When a Si atom (bonded to 3 O at 1.60 to 1.85 Å and 1 C at 1.88 Å; 2.5 Å from the defect's centre; 1.0 Å into the amorphous SiO2 from the interface) at an O vacancy (charge +2; 1.7 Å into the amorphous SiO2 from the interface) in a stack of SiO2 layer on the 4H-SiC(11-20) surface is calculated with HSE06 (remark: one small model of the interface; a bond of the stack has broken), the IAO atomic charge of silicon in the electronic ground state is 1.62 e.
We ran PW6B95-D3(BJ)//ωB97X-D3(BJ) on the gas-phase reaction Si(OCH3)3(CH2CH2CH3) + cyclo[NHSiH2NHSiH2] → Si(OCH3)2(CH2CH2CH3)(NHSiH2NHSiH2OCH3) (second reactant: a molecular model of a silazane ring of two Si; surface modeled: silicon nitride) (remark: not checked against measurements; a structure keeps a stray imaginary mode) and found that its enthalpy of reaction at 298 K is -108.5 kJ/mol.
We ran r²SCAN+rVV10 on an N atom (in C11H25HfN3; bonded to H, 2 C and Hf; donating an H bond to O) of reacted HfCp(NMe2)3 (turned into C11H25HfN3 (with H2 from the slab, on O)) on hydroxylated (010) face of beta-Ga2O3 bearing 5.8 terminal and 5.8 bridging OH groups per square nanometer (θ = 0.73 nm⁻²) (remark: other products may be lower) and found that its d(N–H) is 1.03 angstrom, its d(N–C) is 1.48 angstrom, its d(N–Hf) is 2.38 angstrom, its donated H-bond length (H···O) is 2.00 angstrom and its height relative to the topmost heavy atom of the surface before adsorption is 1.0 angstrom.
We ran r²SCAN+rVV10 on an O atom (in C11H20O2; bonded to C, and to Si of the surface; accepting an H bond from O) of reacted 2,2,6,6-tetramethyl-3,5-heptanedione (enol) (turned into C12H23O2 (with CH3 from the slab, on Si)) on OSiMe3- and OH-terminated amorphous SiO2 (2.1 and 2.1 per nm², respectively) (θ = 0.69 nm⁻²) (remark: one small patch, and a learned potential made the glass; the surface is metastable, as it has a lower form; other products may be lower) and found that its d(O–C) is 1.45 angstrom, its adsorbate–surface O–Si bond length is 1.65 angstrom, its length of the hydrogen bond accepted from oxygen, measured between H and the acceptor is 1.80 angstrom and its height relative to the topmost heavy atom of the surface before adsorption is -0.1 angstrom.
When a Zn atom (bonded to 4 O; 2.43 Å from the defect) at an O vacancy (charge +2; the missing O was bonded to 2 In and 2 Zn; nearest metals In at 2.1 Å, Zn at 2.4 Å, In at 2.6 Å, Zn at 2.8 Å and Zn at 2.8 Å) in amorphous multicomponent oxide with In, Ga and Zn cations in a mole ratio of 5:1:3 is calculated with r2SCAN (remark: such values missed their lab check; a learned potential made the glass; includes a lasting rearrangement of the glass), the electric quadrupole interaction constant C_Q(⁶⁷Zn) is 29.5 MHz and the quadrupolar asymmetry parameter η_Q is 0.68.
When an O atom (bonded to 2 In and 1 Ga; 2.70 Å from the defect) at an O vacancy holding two H (charge 0; as two H on metals; the missing O was bonded to 3 Ga; nearest metals Ga at 2.1 Å, Ga at 2.3 Å, Ga at 2.9 Å, Zn at 3.0 Å and Ga at 3.2 Å) in amorphous multicomponent oxide with In, Ga and Zn cations in a mole ratio of 1:4:1 is calculated with LAK on r²SCAN geometries (remark: such values missed their lab check; a learned potential made the glass; includes a lasting rearrangement of the glass), the oxygen-17 quadrupolar coupling C_Q is 4.94 MHz.
When a Hg atom occupying an Al lattice site (Hg_Al) in α-aluminium oxide (space group R-3c, No. 167) (total magnetic moment 1 μB for q = 0 and 0 μB for q = -1) is calculated with HISS (remark: such values missed their lab check), the vertical emission energy for radiative electron capture at charge state 0 is 5.79 eV, the Franck-Condon photoionization energy for electron release from charge -1 is 8.48 eV, the vertical emission energy for radiative hole capture at charge state -1 is 0.96 eV and the E_opt (vertical), hole photoionization to the valence band from charge 0 is 3.65 eV.
We ran rev-vdW-DF2 on an ordered monolayer of the thiol C12H23F3S (R-SH → RS* + ½ H2, R = 12,12,12-trifluorododecyl) on Rh(111) (clean surface) (4.6 × 10¹⁴ molecules/cm², 2 per cell) (remark: this kind of calculation missed its lab check; such tilts were far too large) and found that its average cant angle of the tails, measured from the surface normal is 36 °.
When a Mo atom (bonded to 4 Ta of the surface) of reacted MoCl5 (split into Mo (on Ta) and 5 × Cl (on Ta)) on adsorbate-free Ta (110) facet (θ = 0.81 nm⁻²) is calculated with PBEsol ΔSCF on r²SCAN+rVV10 geometries (remark: its lab check passed, but had no case like this; its calibration, in a metal, may not carry over; other products may be lower; less sure for a transition metal in a compound), the E_B(Mo 3d5/2) (E_F = 0, calibrated to one experimental line) is 226.75 eV.
We ran PBEsol on the 8-formula-unit SrTiO3 perovskite supercell with 4 Ba substituted for Sr and 4 Hf for Ti (one SQS realization, cell and ions fully relaxed at 0 GPa, Cc, axes a_pc ≤ b_pc ≤ c_pc) (remark: the same calculation in r2SCAN+rVV10 missed its lab check; omits the quantum motion that keeps real SrTiO3 non-polar) and found that its polar soft-mode frequency ω_SM along a is 65 1/cm, its soft-mode frequency ω_s in the b direction is 158 1/cm, its soft phonon frequency for polarization along c is 158 1/cm, its soft-mode fraction of the ionic dielectric tensor component ε_ion,aa is 0.16, its relative weight of the soft mode in the phonon part of the permittivity (E ∥ b) is 0.11 and its relative contribution of the soft mode to the lattice dielectric constant along c is 0.11.
We ran rev-vdW-DF2 on the reaction Ru(hfac)2(CO)2* → Ru(hfac)2(CO)* + CO* on Ru(0001) precovered with 3.8 NH per nm² (1.59 nm² cell, hfac: hexafluoroacetylacetonate) (remark: this method missed its lab check on clean surfaces' barriers) and found that its transition-state energy relative to the adsorbed reactant is 0.08 eV and its transition-state destabilization relative to the clean surface, both energies referenced to the gas (positive = less stable) is 0.25 eV.
When the ligand transfer O* + CF4 → O-CF3* + F*, which hands F to a top In atom (originally bonded to 5 O) on bare bixbyite-type In2O3(111) (periodic surface cell, 1.78 nm² in area) is calculated with rev-vdW-DF2//r²SCAN+rVV10 (remark: not checked against measurements), the adsorption energy of the reactant in the initial state, negative when bound is -0.21 eV.